| Formula | Symmetry | System | Theory | Remark | Result |
|---|---|---|---|---|---|
| NiCo2Mo3 | P-6m2 | - | PBEsol | without LO-TO splitting | highest phonon wavenumber at q = 0 (without LO–TO splitting) 247 cm^-1 |
| Mo2WTaC4 | Pmm2 | - | PET-OMat-S (machine-learned potential) | - | heat of formation -0.23 eV/atom |
| ScRb2CsP2O8 | P-3m1 | - | r²SCAN | - | lowest zone-centre optic mode frequency (negative when imaginary) 43.68 cm^-1 |
| Sc3NiAl5 | P-62m | - | HSE06 | - | theoretical E_g 0.00 eV |
| Sc2MoAlGa2 | C2/m | - | PBEsol | - | longitudinal sound speed in the polycrystalline material 6.037 km/s; speed of sound (shear waves, polycrystal) 3.469 km/s; θ_D from the mean sound velocity 443.6 K |
| InIrNb | P-62m | - | r²SCAN | - | intrinsic resistivity at 300 K 65.6 micro-ohm cm |
| AlGa2NP2 | I-4m2 | +3% uniaxial strain along [001] | MS-PBEl | - | volume per atom 17.5 Å³ per atom |
| CuAuPt2 | P4/mmm | - | PBEsol | - | intrinsic resistivity at 300 K 6.1 micro-ohm cm |
| ordered Cd0.25Hg0.75S | P-43m | - | PET-OMat-S (machine-learned potential) | - | heat of formation -0.25 eV/atom |
| InGa2P2As | I-4m2 | +3.6% biaxial strain in the (001) plane | PET-OMat-S (machine-learned potential) | - | strain energy per atom 17.60 meV/atom; avg. in-plane stress (+ = tension) 3.234 GPa |
| AuSr2As | Fm-3m | - | r²SCAN | without LO-TO splitting | highest phonon wavenumber at q = 0 (without LO–TO splitting) 126 cm^-1 |
| W4TiC5 | Amm2 | - | r²SCAN | - | theoretical density 13.38 g/cm3; average distance from each atom to its closest neighbor 2.191 Å; unit cell dimension a 2.817 Å; b 14.68 Å; c 5.062 Å; average distance from the Ti site to its 6 nearest neighbors 2.234 Å |
| YSi2TaO8 | I-4m2 | - | PET-OMAD-S (machine-learned potential) | without LO-TO splitting | highest phonon wavenumber at q = 0 (without LO–TO splitting) 1042 cm^-1 |
| IrRhPt10 | I4/mmm | at 3 GPa | HSEsol | - | density of electronic states g(E) within roughly 0.4 eV on either side of the Fermi level 1.073 states/eV per atom |
| NiPb2F6 | P-3 | - | SCAN0 | - | largest local magnetic moment (spin contribution) 1.830 μB |
| PtPdGe2 | Pmn2_1 | - | r²SCAN | - | volume per atom 16.3 Å³ per atom |